Calculated properties

1. Ni4Au2Sn7 (C2/m), (100) slab, 13.2 Å film: HSE06 electronic density of states near the Fermi level (within about 0.2 eV) 0.356 states/eV per atom
2. AgZn4 (C2/m), (110) slab, 10.5 Å film: r2SCAN+D4 electronic density of states near the Fermi level (within about 0.2 eV) 0.279 states/eV per atom
3. Fe2Pt2Pd5 (C2/m), (010) surface, 7.6 Å film: HSE06 (remark: doubtful: the cells may be in different spin or electronic states, so their differences needn't come from the stated change) electronic density of states near the Fermi level (within about 0.2 eV) 0.352 states/eV per atom, spin polarization P close to the Fermi level -38.61 %, highest spin magnetic moment among all atomic sites 3.807 μB
4. Y2ZrSb3 (I4/mmm), (110) slab, 12.0 Å film: SOGGA electronic density of states near the Fermi level (within about 0.2 eV) 0.341 states/eV per atom
5. Hf3Mo2Pd (Cmmm), (010) slab, 6.9 Å film: LDA electronic density of states near the Fermi level (within about 0.2 eV) 1.094 states/eV per atom
6. MnIr2Ni6 (P-1), (100) surface, 8.6 Å film: TASK (remark: not the ground state) electronic density of states near the Fermi level (within about 0.2 eV) 1.003 states/eV per atom, spin polarization P close to the Fermi level -65.88 %, highest spin magnetic moment among all atomic sites 3.993 μB
7. Mo2AlC (R3m), (11-20) surface, 7.5 Å film: HSE06 electronic density of states near the Fermi level (within about 0.2 eV) 0.484 states/eV per atom
8. Y2ZrRh3 (P-3m1), (10-10) slab, 4.1 Å film: r²SCAN electronic density of states near the Fermi level (within about 0.2 eV) 0.960 states/eV per atom
9. Fe3Co5 (P3m1), (11-20) slab, 6.1 Å film: HSE06 (remark: doubtful: the cells may differ in a second way, such as a distortion that only some of them made, so their differences needn't come from the stated change) electronic density of states near the Fermi level (within about 0.2 eV) 0.250 states/eV per atom, spin polarization P close to the Fermi level -25.84 %, highest spin magnetic moment among all atomic sites 3.256 μB
10. Mg2La3Au3Sn (Amm2), (010) slab, 6.5 Å film: r²SCAN electronic density of states near the Fermi level (within about 0.2 eV) 0.942 states/eV per atom
11. Sc2FeAg (P4/mmm): LDA electronic density of states near the Fermi level (within about 0.2 eV) 0.543 states/eV per atom, Fermi-surface average of v_F 4.409 10⁵ m/s, shear modulus (VRH average) 42.62 GPa, E_VRH 113.7 GPa, C11 208.4 GPa, C12 59.05 GPa
12. Sc3GeS2 (P-3m1): HSE06 electronic density of states near the Fermi level (within about 0.2 eV) 0.276 states/eV per atom
13. NbAu2 (P6/mmm), (11-20) slab, 11.6 Å film: PBEsol electronic density of states near the Fermi level (within about 0.2 eV) 0.884 states/eV per atom
14. ScPtNiGa (P63mc): PBEsol electronic density of states near the Fermi level (within about 0.2 eV) 0.653 states/eV per atom
15. AuCu8 (I4/mmm), (101) surface, 9.9 Å film: PBEsol+D3(BJ) electronic density of states near the Fermi level (within about 0.2 eV) 0.330 states/eV per atom
16. ZrV4Ru5 (P4/mmm), (110) slab, 8.4 Å film: HSE06 electronic density of states near the Fermi level (within about 0.2 eV) 0.481 states/eV per atom